Computed values

Within PBE+D4, MgZnCd4O6 (P3m1) (remark: doubtful: it includes the strain energy of another functional's geometry) is found to have a mixing energy relative to MgZn5O6 and MgCd5O6 in the P3m1 structure of 20.38 meV atom⁻¹.